Computed values

At the r2SCAN meta-GGA level, orthorhombic Nb₃IrN (Cmcm) shows a N(E_F) with SOC of 0.71 per eV per atom and an E_coh (SOC) of 6.86 eV per atom.
At the r2SCAN+rVV10 level, PbGdAuTe3 (Cmcm) shows an EFG V_zz (Pb) of 9.14 ×10²¹ V/m², an EFG asymmetry parameter η at the Pb site of 0.61, an EFG V_zz (Gd) of -6.28 ×10²¹ V/m², an EFG asymmetry parameter η at the Gd site of 0.54, an abs(C_Q) for Gd of 193 MHz and a maximum gadolinium nuclear quadrupole resonance (NQR) frequency of 101 MHz.
At the r2SCAN+rVV10 level, triclinic C₄H₅O₄NS (P1̄) shows a mean Bader effective charge Q_B of C of 0.48 e, a mean Bader effective charge Q_B of H of 0.19 e, a mean Bader effective charge Q_B of O of -1.29 e, a mean Bader effective charge Q_B of N of -1.51 e and a mean Bader effective charge Q_B of S of 3.84 e.
According to r2SCAN meta-GGA, cubic Ti₃TlC (Pm3̄m) has a small-sphere absorption in water over the 400–700 nm range of 11 μm²/μm³ and a small-sphere absorption in water over the 700–1350 nm range of 4.8 μm²/μm³.
According to r2SCAN+U, cubic BaLaFeTiO₆ (F4̄3m) has a conduction-band density-of-states effective mass of 7.6 m0, an effective DOS N_c (T = 300 K) of 5.2e+20 cm^-3, a gap to the next-higher conduction band in the same spin channel of 0.00 eV, an effective mass of a hole (m*_h) of 1.1 m0, a hole DOS mass m_dh of 2.4 m0 and a 300 K effective density of valence-band states N_V of 9.5e+19 cm^-3.
At the r2SCAN+U level, trigonal CaZnMnF₆ (P3̄1c) shows a hull distance of 65 meV per atom and a mass density of 3.89 g/cc.
According to r2SCAN meta-GGA, orthorhombic Au₂ZnIn₂ (Pmmn) has a spectral extent of optical hyperbolicity of 0.00 eV and an average interband contribution to Im(ε) in the 800–2500 nm range of 34.
At the r2SCAN meta-GGA level, monoclinic CsN₃S₂O₄ (P2₁/c) shows a Pugh ratio (K/G) of 1.95, a longitudinal sound velocity of 2.75 km/s, a S-wave velocity V_S of 1.52 km/s, a Debye sound velocity v_D of 1.69 km/s, a T_D of 190 K and a glass limit of κ_lat of 0.46 W m-1 K-1.
At the r2SCAN meta-GGA level, monoclinic BaMg₉Al₃ (C2/m) shows a 11 component of the elastic stiffness tensor in Voigt notation of 77.8 GPa, a 12 component of the elastic stiffness tensor in Voigt notation of 23.9 GPa, a 13 component of the elastic stiffness tensor in Voigt notation of 23.2 GPa, a 22 component of the elastic stiffness tensor in Voigt notation of 81.2 GPa, a 23 component of the elastic stiffness tensor in Voigt notation of 22.8 GPa and a 33 component of the elastic stiffness tensor in Voigt notation of 85.0 GPa.
At the r2SCAN+rVV10 level, Rb2TlPaTe4 (P2/m) shows a calculated band gap of 0.60 eV.
According to r2SCAN meta-GGA, La12Ni6Au (Im-3) has a 11 component of the elastic stiffness tensor in Voigt notation of 62.2 GPa, a 12 component of the elastic stiffness tensor in Voigt notation of 31.9 GPa and a 44 component of the elastic stiffness tensor in Voigt notation of 10.7 GPa.
According to r2SCAN meta-GGA, monoclinic CaPdNpSe₃ (P2₁/m) has a mean Bader effective charge Q_B of Ca of 1.52 e, a mean Bader effective charge Q_B of Pd of -0.14 e, a mean Bader effective charge Q_B of Np of 1.81 e and a mean Bader effective charge Q_B of Se of -1.06 e.